| compound | case | functional | remark | result |
|---|---|---|---|---|
| amorphous SiO2 with 4.1 OH per nm² | reaction O-[C4H12NSi]* + Ti(NMe2)4 → O-Ti(NMe2)3* + [C4H12NSi]NMe2 (Ti(NMe2)4 = tetrakis(dimethylamido)titanium) at a full inhibitor layer of bis(dimethylamino)dimethylsilane (bound by SiMe2(NMe2)2 + H* → SiC4H12N* + C2H7N; 2.1 per nm²), 1.45 nm² cell, gas at 10 Pa | transition-state theory on ωB97M-V//r2SCAN+rVV10 | not checked against measurements; an unconfirmed saddle; one patch of a glass that a learned potential made; the slab has a lower form; with estimated vibrations | log10(net TOF / s⁻¹) at 150 °C, without competing reactions -20.9; log10(net TOF / s⁻¹) at 250 °C, without competing reactions -17.7; log10(net TOF / s⁻¹) at 350 °C, without competing reactions -15.4 |
| non-crystalline HfO2 with 6.7 surface OH groups per square nanometer | reaction O-H* + Hf(MeCp)2Me(OMe) → O-Hf(MeCp)2Me* + MeOH (Hf(MeCp)2Me(OMe) = methoxo(methyl)bis(methylcyclopentadienyl)hafnium) at a full inhibitor layer of aniline (bound by aniline + OH* → C6H6N* + H2O; 4.2 per nm²), 1.19 nm² surface unit cell, gas-phase pressure of 10 Pa | transition-state theory on rev-vdW-DF2//r2SCAN+rVV10 | not checked against measurements; a surface atom is drawn up, over an unknown barrier; from a constrained structure, not a true saddle; one patch of a glass that a learned potential made; the final products' energy is unknown; with estimated vibrations | log10(net TOF / s⁻¹) at 150 °C, without competing reactions -39.3; log10(net TOF / s⁻¹) at 250 °C, without competing reactions -32.6; log10(net TOF / s⁻¹) at 350 °C, without competing reactions -28.0 |
| non-crystalline Si3N4 with 4.3 surface NH2 and 4.3 surface NH per square nanometer | reaction Ru(tmm)(CO)3 → Ru(tmm)(CO)2* + CO (Ru(tmm)(CO)3 = tricarbonyl(trimethylenemethane)ruthenium), 1.16 nm² surface unit cell, gas-phase pressure of 10 Pa | transition-state theory on r2SCAN+rVV10 | this method missed its lab check on sticking probabilities; its edge-sharing tetrahedra may be unusually reactive; one patch of a glass that a learned potential made; the slab has a lower form | log10(net TOF / s⁻¹) at 150 °C, without competing reactions -11.9; log10(net TOF / s⁻¹) at 250 °C, without competing reactions -9.6; log10(net TOF / s⁻¹) at 350 °C, without competing reactions -8.1; log10(net TOF / s⁻¹) at 450 °C, without competing reactions -7.0 |
| bare W(110) | reaction HfCl4 → HfCl3* + Cl* at a full inhibitor layer of trimethylamine (bound by NMe3 → C3H8N* + ½ H2; 3.4 per nm²), less one molecule per cell,, 1.48 nm² cell, gas at 10 Pa | transition-state theory on r2SCAN+rVV10 | not checked against measurements; the inhibitors move aside, over an unknown barrier; the product can fall back, so it assumes a further step that takes 1 s; with estimated vibrations | log10(net TOF / s⁻¹) at 150 °C, without competing reactions 4.2; log10(net TOF / s⁻¹) at 250 °C, without competing reactions 2.9; log10(net TOF / s⁻¹) at 350 °C, without competing reactions 0.3 |
| non-crystalline Al2O3 with 7.2 surface OH groups per square nanometer | reaction [C11H19O2]* + MoO2Cl2 → Cl* + [C11H19O2]MoO2Cl* at a full inhibitor layer of 2,2,6,6-tetramethyl-3,5-heptanedione (enol) (bound by Hthd + OH* → C11H19O2* + H2O; 1.8 per nm²), less one molecule per cell,, 1.11 nm² surface unit cell, gas-phase pressure of 10 Pa | transition-state theory on optB88-vdW//r2SCAN+rVV10 | not checked against measurements; in the adsorbed product the ligand only bridges to the surface; one patch of a glass that a learned potential made; the product can fall back, so it assumes a further step that takes 1 s; the slab has a lower form; with estimated vibrations | log10(net TOF / s⁻¹) at 250 °C, without competing reactions -6.2; log10(net TOF / s⁻¹) at 400 °C, without competing reactions -5.6; log10(net TOF / s⁻¹) at 550 °C, without competing reactions -7.0 |
| non-crystalline Ta2O5 with 4.7 surface OH groups per square nanometer | reaction Hf(NO3)4 → Hf(NO3)3* + NO3* (with one of the surface's OH pulled off it and onto the Hf), 1.27 nm² surface unit cell, gas-phase pressure of 10 Pa | transition-state theory on r2SCAN+rVV10 | this method missed its lab check on sticking probabilities; one patch of a glass that a learned potential made; the product can fall back, so it assumes a further step that takes 1 s; the slab has a lower form; with estimated vibrations | log10(net TOF / s⁻¹) at 150 °C, without competing reactions -6.2; log10(net TOF / s⁻¹) at 250 °C, without competing reactions -5.0; log10(net TOF / s⁻¹) at 350 °C, without competing reactions -4.1; log10(net TOF / s⁻¹) at 450 °C, without competing reactions -3.8 |
| bare Mo(110) | reaction GaMe3 → GaMe2* + Me* (GaMe3 = trimethylgallium), 1.12 nm² cell, gas at 10 Pa | transition-state theory on optB88-vdW//r2SCAN+rVV10 | r2SCAN+rVV10 missed its lab check on sticking probabilities; a lower, reacted state exists; an upper limit; no saddle was found | log10(net TOF / s⁻¹) at 150 °C, without competing reactions 4.4; log10(net TOF / s⁻¹) at 250 °C, without competing reactions 4.3; log10(net TOF / s⁻¹) at 350 °C, without competing reactions 4.3; log10(net TOF / s⁻¹) at 450 °C, without competing reactions 3.1 |
| clean Cu(111) surface | reaction AlMe2(OiPr) → AlMe(OiPr)* + Me* (AlMe2(OiPr) = isopropoxodimethylaluminium) at a full inhibitor layer of butanethiol (bound by BuSH → C4H9S* + ½ H2; 6.1 per nm²), 1.48 nm² surface unit cell, gas-phase pressure of 10 Pa | transition-state theory on rev-vdW-DF2//r2SCAN+rVV10 | not checked against measurements; from a constrained structure, not a true saddle; the final products' energy is unknown; the inhibitors move aside, over an unknown barrier; with estimated vibrations | log10(net TOF / s⁻¹) at 150 °C, without competing reactions -55.5; log10(net TOF / s⁻¹) at 250 °C, without competing reactions -45.2; log10(net TOF / s⁻¹) at 350 °C, without competing reactions -38.2 |